Calculated properties

* Amm2 BaTiO3(010) on Pca21 HfO2(110): r²SCAN+rVV10 with HSE06 band edges valence offset (film less substrate) 0.110 eV, conduction offset (film less substrate) -2.42 eV
* RbSmO$_{2}$ (0001)/MgCl$_{2}$ (0001) heterojunction: r²SCAN+rVV10 with HSE06 band edges (remark: 4f levels left out) valence offset (film less substrate) 6.25 eV, conduction offset (film less substrate) 4.13 eV
* R-3m Bi2GeTe4(0001) on P-3m1 La2O3(0001): r²SCAN+rVV10 with HSE06 band edges valence offset (film less substrate) 1.16 eV, conduction offset (film less substrate) -3.77 eV
* LiI (100)/ThNiSn (100) heterojunction: r²SCAN+rVV10 with HSE06 band edges valence offset (film less substrate) -2.52 eV, conduction offset (film less substrate) 2.21 eV
* ZrGeO$_{4}$ (001)/Rb$_{2}$TeCl$_{6}$ (100) heterojunction: r²SCAN+rVV10 with HSE06 band edges valence offset (film less substrate) -1.51 eV, conduction offset (film less substrate) 1.24 eV
* Cu$_{2}$ZnSnS$_{4}$ (100)/KTaO$_{3}$ (100) heterojunction: r²SCAN+rVV10 with HSE06 band edges valence offset (film less substrate) 2.65 eV, conduction offset (film less substrate) 0.553 eV
* TlInTe$_{2}$ (100)/KInTe$_{2}$ (100) heterojunction: r²SCAN+rVV10 with HSE06 band edges valence offset (film less substrate) 0.594 eV, conduction offset (film less substrate) -0.103 eV
* FeAs$_{2}$ (010)/CsAgO (110) heterojunction: r²SCAN+rVV10 with HSE06 band edges valence offset (film less substrate) -0.114 eV, conduction offset (film less substrate) -1.52 eV
* Mg$_{3}$Nb$_{6}$O$_{11}$ (01-12)/Ba$_{2}$ZrO$_{4}$ (110) heterojunction: r²SCAN+rVV10 with HSE06 band edges valence offset (film less substrate) 3.33 eV, conduction offset (film less substrate) -0.0961 eV
* P42/m La2Pd2O5(110) on P63/mmc WSe2(0001), fit 2: r²SCAN+rVV10 with HSE06 band edges valence offset (film less substrate) -0.489 eV, conduction offset (film less substrate) 0.956 eV
* PbTe (100)/TlSbTe$_{2}$ (10-14) heterojunction: r²SCAN+rVV10 with HSE06 band edges valence offset (film less substrate) -0.382 eV, conduction offset (film less substrate) -0.108 eV
* I4/mmm Ca4As2O(001) on I-42d AgInTe2(001): r²SCAN+rVV10 with HSE06 band edges valence offset (film less substrate) 0.0710 eV, conduction offset (film less substrate) 1.13 eV